Q: What does r2SCAN+rVV10 give for non-defect In-O bond near the interface of a-InGaZnO4 covered by a-Al2O3 (3.3 Å into the amorphous InGaZnO4 from interface 2, total charge 0, reaction: In-O + H2 → In-H + H-O) (remark: one path at one site in one model; may include a change elsewhere in the stack; the products have a lower arrangement; not checked against measurements)?
A: The energy of the final state relative to the neutral site alone and H2 in the gas is 0.94 eV.

Q: What does r²SCAN give for non-defect Hf-O bond near the interface of a-In2O3 covered by a-HfO2 (2.0 Å into the amorphous HfO2 from interface 1, total charge 0, reaction: Hf-O + H2 → Hf-H + H-O) (remark: one path at one site in one model; an end point may not be fully relaxed; the path dips below its end; the products have a lower arrangement; not checked against measurements)?
A: The energy of the final state relative to the neutral site alone and H2 in the gas is 1.41 eV.

Task: estimate the HSE result for an O vacancy near the interface of amorphous Al2O3 on bixbyite In2O3(001) (1.9 Å into the amorphous Al2O3 from interface 1, total charge 0, reaction: the O vacancy + H2 → 2 H on its cations) (remark: one path at one site in one model; not checked against measurements).
Answer: energy of the final state relative to the neutral site alone and H2 in the gas -0.18 eV

Task: estimate the RPBE result for an O vacancy near the interface of monoclinic HfO2(001) on amorphous SiO2 (2.2 Å into the amorphous SiO2 from interface 1, total charge 0, reaction: Si-Si + H2 → Si-H + H-Si) (remark: one path at one site in one model; an end point may not be fully relaxed; may include a change elsewhere in the stack; the path dips below its end; not checked against measurements).
Answer: energy of the final state relative to the neutral site alone and H2 in the gas -0.26 eV

Q: What does HISS give for an O vacancy near the interface of amorphous HfO2 on amorphous Al2O3 (0.9 Å into the amorphous Al2O3 from interface 1, total charge 0, reaction: the O vacancy + H2 → 2 H on its cations) (remark: one path at one site in one model; the products have a lower arrangement; not checked against measurements)?
A: The energy of the final state relative to the neutral site alone and H2 in the gas is -0.51 eV.

Q: What does HISS give for a single O vacancy in the near-interface region of an amorphous Al2O3/(-201)-oriented β-Ga2O3 structure (1.4 Å into the amorphous Al2O3 from interface 1, total charge 0, reaction: the O vacancy + H2 → 2 H on its cations) (remark: one path at one site in one model; not checked against measurements)?
A: The energy of the final state relative to the neutral site alone and H2 in the gas is -1.00 eV.

Task: estimate the RPBE result for oxygen vacancy near the a-HfO2/a-InGa3Zn2O8 interface (0.7 Å into the amorphous InGa3Zn2O8 from interface 2, total charge 0, reaction: the O vacancy + H2 → 2 H on its cations) (remark: one path at one site in one model; may include a change elsewhere in the stack; not checked against measurements).
Answer: energy of the final state relative to the neutral site alone and H2 in the gas 0.15 eV

Q: What does r2SCAN+rVV10 give for non-defect In-O bond near the interface of a-In3GaZn2O8 covered by a-Al2O3 (3.3 Å into the amorphous In3GaZn2O8 from interface 2, total charge 0, reaction: In-O + H2 → In-H + H-O) (remark: one path at one site in one model; the bonds that change differ from those named; an end point may not be fully relaxed; the path dips below its end; not checked against measurements)?
A: The energy of the final state relative to the neutral site alone and H2 in the gas is 0.43 eV.